Simulation summary

compound	space group	case	theory	remark	result
NbCu3	P4/mmm	-	PBEsol	-	mean atomic volume 12.9 Å³/atom
WMoSiGe3	Cm	-0.5% uniaxial strain along [100]	HSEsol	-	mean atomic volume 14.2 Å³/atom
Ba3In2As2P2	C2	-	PBEsol	-	longitudinal sound velocity v_l (polycrystalline) 3.653 km/s; isotropic aggregate V_S 1.997 km/s; elastic Debye temperature θ_D 212.6 K
Nb4WCN4	P-6m2	-	rSCAN	-	mean atomic volume 11.0 Å³/atom
NiCuO2	Pmmm	-	PBEsol	doubtful	heat of formation -0.55 eV atom⁻¹
HOF	P212121	-	HSE06+D3	-	calculated band gap 6.44 eV
Pb3CdSSe3	Imm2	-1% biaxial strain in the (001) plane	rVV10	-	lowest q = 0 optical phonon frequency ν_opt (minus sign if imaginary) 27.93 cm⁻¹
AlGa2YN4	Pmm2	-	r2SCAN+D3(BJ)	without LO-TO splitting	highest Γ-point phonon frequency 761 cm⁻¹
Sc2Sr3O6	I4/mmm	+1.2% biaxial strain in the (001) plane	PBEsol	-	strain energy 3.069 meV per atom; average in-plane normal stress (+ tensile, − compressive) 2.743 GPa
ordered MgSe0.5Te0.5	I-42d	+0.75% biaxial strain in the (100) plane	PBEsol	-	lowest q = 0 optical phonon frequency ν_opt (minus sign if imaginary) 58.67 cm⁻¹; Tr(κ_L)/3 at room temperature 7.315 W/(m K); phonon thermal conductivity perpendicular to the c-axis at room temperature 7.371 W/(m K); c-axis lattice thermal conductivity at room temperature 7.203 W/(m K); Tr(κ_L)/3 at room temperature with zero isotopic mass variance 7.557 W/(m K)
L12 Cu3Fe	-	-	HSE12	not the ground state; without LO-TO splitting	highest Γ-point phonon frequency 240 cm⁻¹
ordered In0.25Ga0.5Al0.25P	C2/m	on the lattice of InGa2AlAs4	PBEsol	without LO-TO splitting	highest Γ-point phonon frequency 285 cm⁻¹